CsPd<sub>5</sub>CdS<sub>2</sub> [P4/mmm, tetragonal] by PBEsol → formation energy -0.54 eV per atom
Hf<sub>2</sub>Ni<sub>3</sub>Bi<sub>3</sub> [Imm2, orthorhombic] by r2SCAN → formation energy -0.30 eV per atom
VGa3 [I4/mmm] by PBE → formation energy -0.16 eV per atom
CeFePN [P4/nmm, tetragonal] by r2SCAN → formation energy -1.17 eV per atom
ordered ZrBr<sub>1.5</sub>Cl<sub>1.5</sub> [P-62m, hexagonal] by r2SCAN+rVV10 → formation energy -1.84 eV per atom
VReO<sub>6</sub> [R3, rhombohedral] by r2SCAN → formation energy -1.98 eV per atom
Y<sub>3</sub>AsS<sub>2</sub> [I4/mmm, tetragonal] by r2SCAN → formation energy -2.14 eV per atom
CeYbN<sub>2</sub> [R-3m, rhombohedral] by r2SCAN → formation energy -1.68 eV per atom
Lu<sub>2</sub>Br<sub>2</sub>Cl [C2/m, monoclinic] by HSE06+D3 → formation energy -1.77 eV per atom
Ba<sub>3</sub>CaIr<sub>2</sub>O<sub>9</sub> [P-3m1, trigonal] by r2SCAN → formation energy -2.20 eV per atom
VH [I-4m2] by r2SCAN → formation energy -0.27 eV per atom
Ca<sub>4</sub>IrN<sub>3</sub> [Amm2, orthorhombic] by r2SCAN+rVV10 → formation energy -0.85 eV per atom